r²SCAN+rVV10 gives the reaction Si-O + HF → Si-F + H-O of one molecule with one Si-O bond in SiO₂ in non-crystalline form (at one 1.63 Å bond picked for a low transition state, with the attacked Si bonded to 4 O, and the leaving O to 2 Si at an angle of 125° to the bond, before the molecule comes) (remark: a learned potential made the glass) a Bader charge of the attacked Si of 3.25 e and a Bader charge of the leaving O of -1.62 e.

r²SCAN+rVV10 predicts that the reaction Si-C + H2O → Si-OH + H-C of one molecule with one Si-C bond in OSG (SiCOH) with a Si-CH₂-Si to Si-O-Si ratio of 1:3 (Si₃₂C₁₆O₄₈H₃₂ cell) (at one 1.87 Å bond picked for a low product, with the attacked Si bonded to 2 O and 2 C, and the leaving C to 2 H and 2 Si at angles of 107°, 111° and 116° to the bond, before the molecule comes) (remark: the glass is a bond-switching model) has a Bader charge of the attacked Si of 3.03 e and a Bader charge of the leaving C of -1.46 e.

r²SCAN+rVV10 predicts that the reaction Si-C + NH3 → Si-NH2 + H-C of one molecule with one Si-C bond in amorphous SiBCN with 8% H (modelled as Si28B24N54C8H10) (at one 1.77 Å bond picked for a low transition state and for a low product, with the attacked Si bonded to 2 N and 1 C, and the leaving C to 1 B and 2 Si at angles of 110° and 117° to the bond, in the product) (remark: the glass is a bond-switching model; other bonds change too; the attacked bond doesn't fully break) has a Bader charge of the attacked Si of 3.00 e, a Bader charge of the leaving C of -2.07 e, a Bader charge of the molecule's N of -1.67 e and a Bader charge of the transferred H of 0.04 e.

r²SCAN+rVV10 predicts that the reaction Si-Si + H2O → Si-OH + H-Si of one molecule with one Si-Si bond in amorphous Si:H at 10 at.% H concentration (cell composition H₁₂Si₁₀₈) (at one 2.35 Å bond picked as typical, with the attacked Si bonded to 4 Si, and the leaving Si to 4 Si at angles of 98°, 100° and 102° to the bond, at the transition state) (remark: a learned potential made the glass; other bonds change too; the highest of 3 saddles) has a Bader charge of the attacked Si of 0.09 e, a Bader charge of the leaving Si of 0.13 e, a Bader charge of the molecule's O of -1.36 e and a Bader charge of the transferred H of -0.34 e.

r²SCAN+rVV10 predicts that the reaction Si-CH3 + HF → Si-F + CH4 of one molecule with one Si-CH3 bond in a-SiCN:H with 39 at.% H (modeled as Si₃₆N₂₂C₂₈H₅₄) (at one 1.87 Å bond picked as typical, with the attacked Si bonded to 2 N and 2 C, and the leaving C to 3 H and 1 Si at angles of 107°, 111° and 115° to the bond, with the molecule beside it, before it reacts) (remark: the glass is a bond-switching model) has a Bader charge of the attacked Si of 2.90 e, a Bader charge of the leaving C of -0.64 e, a Bader charge of the molecule's F of -0.79 e and a Bader charge of the transferred H of 0.68 e.

r²SCAN+rVV10 gives the reaction Si-CH3 + H2O → Si-OH + CH4 of one molecule with one Si-CH3 bond in amorphous hydrogenated silicon carbide (a-SiC:H) containing 42 at.% hydrogen (Si₄₀C₄₄H₆₀ model) (at one 1.85 Å bond picked for a low transition state, with the attacked Si bonded to 4 C, and the leaving C to 3 H and 1 Si at angles of 105°, 111° and 116° to the bond, in the product) (remark: the glass is a bond-switching model) a Bader charge of the attacked Si of 2.90 e and a Bader charge of the molecule's O of -1.45 e.

r²SCAN+rVV10 gives the reaction Si-Si + HF → Si-F + H-Si of one molecule with one Si-Si bond in a-SiOₓ (x = 1.5, Si₄₄O₆₆ model) (at one 2.42 Å bond picked for a low transition state, with the attacked Si bonded to 2 O and 2 Si, and the leaving Si to 2 O and 2 Si at angles of 101°, 105° and 125° to the bond, in the product) (remark: the glass is a bond-switching model) a Bader charge of the attacked Si of 2.23 e, a Bader charge of the leaving Si of 2.36 e, a Bader charge of the molecule's F of -0.88 e and a Bader charge of the transferred H of -0.65 e.

r²SCAN+rVV10 predicts that the reaction Si-O + H2 → Si-H + H-O of one molecule with one Si-O bond in 7 at.% F-doped silica glass (SiOF) modeled as Si₃₆F₈O₆₈ (at one 1.62 Å bond picked for a low transition state, with the attacked Si bonded to 1 F and 3 O, and the leaving O to 2 Si at an angle of 135° to the bond, with the molecule beside it, before it reacts) (remark: the glass is a bond-switching model) has a Bader charge of the attacked Si of 3.27 e, a Bader charge of the leaving O of -1.63 e, a Bader charge of the molecule's attacking H of 0.01 e and a Bader charge of the transferred H of 0.00 e.

r²SCAN+rVV10 gives the reaction Si-O + H2S → Si-SH + H-O of one molecule with one Si-O bond in amorphous carbon-doped silicon oxide (SiCOH) with a methyl/Si molar ratio of two thirds (represented by Si₂₇C₁₈O₄₅H₅₄) (at one 1.64 Å bond picked for a low product, with the attacked Si bonded to 3 O and 1 C, and the leaving O to 2 Si at an angle of 134° to the bond, before the molecule comes) (remark: the glass is a bond-switching model) a Bader charge of the attacked Si of 3.15 e and a Bader charge of the leaving O of -1.64 e.

r²SCAN+rVV10 predicts that the reaction Si-N + HF → Si-F + H-N of one molecule with one Si-N bond in Si-rich hydrogenated amorphous silicon nitride (a-SiN:H, 13 at.% H, Si₅₂N₅₆H₁₆ supercell) (at one 1.75 Å bond picked as typical, with the attacked Si bonded to 4 N, and the leaving N to 3 Si at angles of 118° and 127° to the bond, in the product) (remark: the glass is a bond-switching model; the attacked bond doesn't fully break) has a Bader charge of the attacked Si of 3.12 e, a Bader charge of the leaving N of -2.00 e, a Bader charge of the molecule's F of -0.88 e and a Bader charge of the transferred H of 0.44 e.

r²SCAN+rVV10 gives the reaction Si-O + HCl → Si-Cl + H-O of one molecule with one Si-O bond in amorphous SiO₂ with one OH group per six Si atoms (Si₃₆O₇₅H₆ model) (at one 1.64 Å bond picked for a low transition state, with the attacked Si bonded to 4 O, and the leaving O to 2 Si at an angle of 125° to the bond, with the molecule beside it, before it reacts) (remark: the glass is a bond-switching model) a Bader charge of the attacked Si of 3.27 e, a Bader charge of the leaving O of -1.62 e, a Bader charge of the molecule's Cl of -0.33 e and a Bader charge of the transferred H of 0.33 e.

r²SCAN+rVV10 gives the reaction Si-CH3 + H2O → Si-OH + CH4 of one molecule with one Si-CH3 bond in Si₂₂C₂₂O₃₃H₆₆ supercell representing low-k OSG (SiCOH) with one terminal methyl per Si (at one 1.84 Å bond picked for a low transition state, with the attacked Si bonded to 3 O and 1 C, and the leaving C to 3 H and 1 Si at angles of 111°, 111° and 112° to the bond, before the molecule comes) (remark: the glass is a bond-switching model) a Bader charge of the attacked Si of 3.14 e and a Bader charge of the leaving C of -0.73 e.

r²SCAN+rVV10 predicts that the reaction Si-CH3 + H2O → Si-OH + CH4 of one molecule with one Si-CH3 bond in organosilicate glass (SiCOH) with one methyl group to three Si (modelled as Si30C10O55H30) (at one 1.83 Å bond picked for a low transition state, with the attacked Si bonded to 3 O and 1 C, and the leaving C to 3 H and 1 Si at angles of 109°, 111° and 113° to the bond, in the product) (remark: the glass is a bond-switching model) has a Bader charge of the attacked Si of 3.26 e and a Bader charge of the molecule's O of -1.48 e.

r²SCAN+rVV10 gives the reaction Si-N + HBr → Si-Br + H-N of one molecule with one Si-N bond in hydrogenated amorphous silicon nitride (SiN:H) with 20% H (modelled as Si44N62H26) (at one 1.79 Å bond picked for a low product and as typical, with the attacked Si bonded to 1 H and 3 N, and the leaving N to 1 H and 2 Si at angles of 109° and 136° to the bond, in the product) (remark: the glass is a bond-switching model; the molecule falls apart with no barrier) a Bader charge of the attacked Si of 2.88 e, a Bader charge of the leaving N of -1.58 e, a Bader charge of the molecule's Br of -0.70 e and a Bader charge of the transferred H of 0.44 e.

r²SCAN+rVV10 gives the reaction Si-C + H2 → Si-H + H-C of one molecule with one Si-C bond in H-containing amorphous SiOCN (11 at.% H, simulated as Si₄₀O₄₀N₁₈C₁₀H₁₄) (at one 1.99 Å bond picked for a low transition state, with the attacked Si bonded to 2 O, 1 N and 1 C, and the leaving C to 4 Si at angles of 101°, 109° and 119° to the bond, with the molecule beside it, before it reacts) (remark: the glass is a bond-switching model) a Bader charge of the attacked Si of 3.05 e, a Bader charge of the leaving C of -2.66 e, a Bader charge of the molecule's attacking H of -0.02 e and a Bader charge of the transferred H of 0.03 e.

r²SCAN+rVV10 predicts that the reaction Si-O + HF → Si-F + H-O of one molecule with one Si-O bond in MgSiO₃ in non-crystalline form (at one 1.7 Å bond picked as typical, with the attacked Si bonded to 4 O, and the leaving O to 2 Si and 1 Mg at angles of 110° and 111° to the bond, in the product) (remark: a learned potential made the glass; other bonds change too; the search may have missed a lower form) has a Bader charge of the attacked Si of 3.21 e, a Bader charge of the leaving O of -1.49 e, a Bader charge of the molecule's F of -0.91 e and a Bader charge of the transferred H of 0.65 e.

r²SCAN+rVV10 gives the reaction Si-O + NH3 → Si-NH2 + H-O of one molecule with one Si-O bond in Al₂SiO₅ in non-crystalline form (at one 1.6 Å bond picked for a low product, with the attacked Si bonded to 4 O, and the leaving O to 1 Si and 1 Al at an angle of 156° to the bond, at the transition state) (remark: a learned potential made the glass; other bonds change too; the highest of 3 saddles; a higher saddle may lie on the way) a Bader charge of the attacked Si of 3.22 e, a Bader charge of the leaving O of -1.65 e, a Bader charge of the molecule's N of -1.54 e and a Bader charge of the transferred H of 0.53 e.

r²SCAN+rVV10 predicts that the reaction Si-O + HCl → Si-Cl + H-O of one molecule with one Si-O bond in Si₃₂P₄O₇₄ supercell representing PSG with Si/P = 8 (at one 1.63 Å bond picked for a low transition state, with the attacked Si bonded to 4 O, and the leaving O to 2 Si at an angle of 127° to the bond, in the product) (remark: the glass is a bond-switching model) has a Bader charge of the attacked Si of 3.20 e, a Bader charge of the leaving O of -1.46 e, a Bader charge of the molecule's Cl of -0.75 e and a Bader charge of the transferred H of 0.64 e.

r²SCAN+rVV10 gives the reaction Si-O + H2O → Si-OH + H-O of one molecule with one Si-O bond in borosilicate glass with four B to 15 Si (modelled as Si30B8O72) (at one 1.62 Å bond picked for a low transition state, with the attacked Si bonded to 4 O, and the leaving O to 2 Si at an angle of 149° to the bond, at the transition state) (remark: the glass is a bond-switching model) a Bader charge of the attacked Si of 3.27 e, a Bader charge of the leaving O of -1.55 e, a Bader charge of the molecule's O of -1.39 e and a Bader charge of the transferred H of 0.66 e.

r²SCAN+rVV10 predicts that the reaction Si-O + HF → Si-F + H-O of one molecule with one Si-O bond in amorphous silicon oxycarbide with 9% C and no H (modelled as Si42C10O64) (at one 1.7 Å bond picked for a low transition state, with the attacked Si bonded to 3 O and 1 C, and the leaving O to 2 Si at an angle of 125° to the bond, in the product) (remark: the glass is a bond-switching model) has a Bader charge of the attacked Si of 3.16 e, a Bader charge of the leaving O of -1.47 e, a Bader charge of the molecule's F of -0.86 e and a Bader charge of the transferred H of 0.68 e.